DFT results

Crystal & Symmetry & System & Method & Remark & Result \\
\hline
Hg4BrCl5I2 & Fmm2 & - & r2SCAN+D3(BJ) & - & highest Gamma-point phonon wavenumber of the calculated cell 257.0 cm⁻¹ \\
Sn$_4$SiGe$_3$ & #8 & - & GGA-PBEsol & - & highest Gamma-point phonon wavenumber of the calculated cell 350.2 cm⁻¹; ΔH$_{mix}$ relative to SnGe (P$\bar{6}$m2) and SnSi (P$\bar{6}$m2) 2.691 meV/atom \\
stannite-type Cu$_2$FeGeSe$_4$ & - & - & PET-OMat-S (machine-learned potential) & - & highest Gamma-point phonon wavenumber of the calculated cell 244.5 cm⁻¹ \\
CdZnTe2 & I-42d & - & r²SCAN & - & highest Gamma-point phonon wavenumber of the calculated cell 175.0 cm⁻¹ \\
RbTl$_2$CO$_3$F & #11 & - & GGA-PBEsol & - & highest Gamma-point phonon wavenumber of the calculated cell 1398 cm⁻¹ \\
SrBrCl & #216 & - & r²SCAN & - & highest Gamma-point phonon wavenumber of the calculated cell 168.2 cm⁻¹; ΔH$_{mix}$ relative to SrCl$_2$ (Fm$\bar{3}$m) and SrBr$_2$ (Fm$\bar{3}$m) 16.25 meV/atom \\
Zn$_2$P$_2$Se$_5$S & #1 & - & HSE06+D3 & - & highest Gamma-point phonon wavenumber of the calculated cell 560.0 cm⁻¹; ΔH$_{mix}$ relative to ZnPS$_3$ (R$\bar{3}$) and ZnPSe$_3$ (R$\bar{3}$) 2.813 meV/atom \\
chalcopyrite copper gallium sulfide & - & - & LDA & - & highest Gamma-point phonon wavenumber of the calculated cell 372.4 cm⁻¹ \\
ZnCd3SSeTe2 & Cm & - & HSE & - & highest Gamma-point phonon wavenumber of the calculated cell 264.7 cm⁻¹; ΔH$_{mix}$ relative to Cd$_4$SSeTe$_2$ (I$\bar{4}$2m) and Zn$_4$SSeTe$_2$ (I$\bar{4}$2m) 3.693 meV/atom \\
Rb$_2$NaRhI$_4$Br$_2$ & #12 & - & r²SCAN & - & highest Gamma-point phonon wavenumber of the calculated cell 233.9 cm⁻¹; ΔH$_{mix}$ relative to Rb$_2$NaRhBr$_6$ (P$\bar{3}$m1) and Rb$_2$NaRhI$_6$ (P$\bar{3}$m1) 0.182 meV/atom \\
stannite copper zinc germanium sulfide & #121 & - & GGA-PBEsol & - & highest Gamma-point phonon wavenumber of the calculated cell 367.5 cm⁻¹ \\
CsRbGeCl4 & I4mm & - & HSE & - & highest Gamma-point phonon wavenumber of the calculated cell 209.3 cm⁻¹ \\
bismuth oxysulfide (Bi$_2$O$_2$S) & #69 & - & GGA-PBEsol & doubtful: it relaxed to a cell whose proportions differ from the given one's by over 8% & highest Gamma-point phonon wavenumber of the calculated cell 498.3 cm⁻¹ \\
CrTiTaC$_3$ & #44 & - & PET-OMat-S (machine-learned potential) & - & highest Gamma-point phonon wavenumber of the calculated cell 764.4 cm⁻¹ \\
Ca$_2$VO$_3$ & #71 & +1.6% uniaxial strain along [010], other dimensions held & GGA-PBEsol & - & highest Gamma-point phonon wavenumber of the calculated cell 485.2 cm⁻¹; largest single-site spin moment (m$_{max}$) 2.118 μ_B; energy difference ΔE with respect to the unstrained lattice 2.621 meV/atom; σ$_{uniaxial}$ (tensile > 0) 4.287 GPa \\
Cd$_2$Mg$_3$ZnS$_2$Se$_4$ & #1 & - & HSE & - & highest Gamma-point phonon wavenumber of the calculated cell 346.5 cm⁻¹; ΔH$_{mix}$ relative to CdZn$_2$SSe$_2$ (Imm2) and CdMg$_2$SSe$_2$ (Imm2) 3.369 meV/atom \\
Cs$_2$NaInBr$_3$Cl$_3$ & #42 & - & GGA-PBEsol & - & highest Gamma-point phonon wavenumber of the calculated cell 254.6 cm⁻¹ \\
GaInS$_3$ & #36 & - & MACE-MPA-0+D3(BJ) (machine-learned potential) & - & highest Gamma-point phonon wavenumber of the calculated cell 370.3 cm⁻¹ \\
K$_2$TiF$_4$Cl$_2$ & #12 & - & r²SCAN & - & highest Gamma-point phonon wavenumber of the calculated cell 600.7 cm⁻¹ \\
AgPbBr2Cl & Pm & - & HSE & - & highest Gamma-point phonon wavenumber of the calculated cell 169.9 cm⁻¹; ΔH$_{mix}$ relative to AgPbBr$_3$ (Pm) and AgPbCl$_3$ (Pm) 1.895 meV/atom \\
K$_6$F$_4$BrCl & #12 & - & r²SCAN & - & highest Gamma-point phonon wavenumber of the calculated cell 242.4 cm⁻¹; ΔH$_{mix}$ relative to K$_3$F$_2$Br (Immm) and K$_3$F$_2$Cl (Immm) 2.040 meV/atom \\
PtNi$_3$ & #166 & - & PET-OMat-S (machine-learned potential) & - & highest Gamma-point phonon wavenumber of the calculated cell 261.6 cm⁻¹ \\
W$_2$Mo$_2$Se$_7$S & #1 & - & r2SCAN+D3(BJ) & - & highest Gamma-point phonon wavenumber of the calculated cell 390.1 cm⁻¹; ΔH$_{mix}$ relative to WMoSe$_4$ (Cm) and WMoS$_4$ (Cm) 0.054 meV/atom \\
Zr$_2$Ni$_2$AlSb & #122 & - & r²SCAN & - & highest Gamma-point phonon wavenumber of the calculated cell 328.5 cm⁻¹ \\
zinc telluride (ZnTe) & #87 & - & MACE-MPA-0 (machine-learned potential) & - & highest Gamma-point phonon wavenumber of the calculated cell 189.2 cm⁻¹ \\
Ca$_6$Se$_5$ & #12 & - & HSE & - & highest Gamma-point phonon wavenumber of the calculated cell 246.7 cm⁻¹ \\
WFe2ScN & P4/mmm & - & HSE & doubtful & highest Gamma-point phonon wavenumber of the calculated cell 750.1 cm⁻¹ \\
Sb2STeSe & P2/m & - & r2SCAN+D3(BJ) & - & highest Gamma-point phonon wavenumber of the calculated cell 218.7 cm⁻¹; ΔH$_{mix}$ relative to Sb$_2$STe$_2$ (R$\bar{3}$m) and Sb$_2$SSe$_2$ (R$\bar{3}$m) 2.886 meV/atom \\
Zr$_2$FeRh & #65 & - & MACE-MPA-0 (machine-learned potential) & - & highest Gamma-point phonon wavenumber of the calculated cell 216.8 cm⁻¹ \\
FeRh$_2$In & #166 & +2% biaxial strain in the (0001) plane, other dimensions held & SevenNet-0 (machine-learned potential) & not the ground state & highest Gamma-point phonon wavenumber of the calculated cell 169.0 cm⁻¹; energy difference ΔE with respect to the unstrained lattice 12.98 meV/atom; average in-plane stress (tensile positive) 6.338 GPa \\
AgAuCdSiS$_4$ & #82 & - & LDA & - & highest Gamma-point phonon wavenumber of the calculated cell 500.6 cm⁻¹ \\
LiCaBr$_3$ & #161 & - & GGA-PBEsol & - & highest Gamma-point phonon wavenumber of the calculated cell 268.0 cm⁻¹ \\